Computed values

- Cs2HfCl6 (Fm-3m): MACE-MPA-0 (machine-learned potential) B0 6 GPa
- LaTiAl4 (P6/mmm), +1.5% uniaxial strain along [11-20]: PET-MAD-S 1.6 (machine-learned potential) volume per atom 20.5 Å^3/atom
- TaVCo2 (P4/mmm), at the lattice parameters of TaVRu2: DFT-PBE net spin moment 0.26 μB/atom
- K2PbClF6 (Fm-3m), P = 2 GPa: rev-vdW-DF2 volume per atom 20.0 Å^3/atom
- RbAu3Se2 (P-3m1): DFT-PBE Hill-averaged shear modulus GH 3.31 GPa, Young's modulus (Voigt–Reuss–Hill average) 8.80 GPa, single-crystal elastic constant C11 14.19 GPa, single-crystal elastic constant C12 8.03 GPa, single-crystal elastic constant C13 6.64 GPa
- Rb2KAlF6 (Fm-3m): PBEsol+D3 volume per atom 15.9 Å^3/atom
- SrCuZnGe2 (I-4m2), (001) in-plane biaxial strain of +0.75%: PET-MAD-S 1.6 (machine-learned potential) elastic strain energy 0.817 meV atom⁻¹, average in-plane normal stress (+ tensile, − compressive) 0.927 GPa
- fct CoPt, ferromagnetic (110) sheets with alternating magnetization: DFT-PBE crystallographic density Dx 15.78 g/cm^3, average nearest-neighbor distance ⟨dNN⟩ 2.649 Å; vs expt.: CoPt (phase not stated): density 15.74 g/cm³ (annealed, partially ordered)
- Na2TaNbO6 (C2): DFT-PBEsol harmonic average of the effective mass of holes over crystal directions 2.381 m0
- Ca2Ni7ZnP3 (I-4m2): DFT-PBE volume per atom 13.9 Å^3/atom
- ferroelectric orthorhombic HfO2: DFT-r2SCAN ΔHf -3.78 eV atom⁻¹; vs expt.: HfO2 (monoclinic, P21/c): formation enthalpy -1144.7 kJ/mol (298 K)
- AlB4N4P (R3m), (0001) in-plane biaxial strain of +0.75%: MACE-MPA-0 (machine-learned potential) elastic strain energy 1.327 meV atom⁻¹, average in-plane normal stress (+ tensile, − compressive) 3.574 GPa
- PdNiGe (P4/nmm), (001) in-plane biaxial strain of +1.5%: DFT-PBEsol out-of-plane strain normal to (001) -1.303 %
- Sr2TiRuO6 (I4/m): revPBE density of states within about 0.2 eV of the Fermi energy 0.259 states/eV per atom, DOS spin polarization near EF -74.10 %, largest atomic spin magnetic moment 1.248 μ_B
- Cd4S3Se (P-43m), +2% strain along the [110] axis, no transverse cell relaxation: HSE06@PBE computed lowest direct band-gap energy E_dir 1.609 eV
- Mn2AlGa2 (Cmmm): DFT-PBE (remark: doubtful) unit-cell edge length a 3.832 Å, b-axis lattice constant 13.70 Å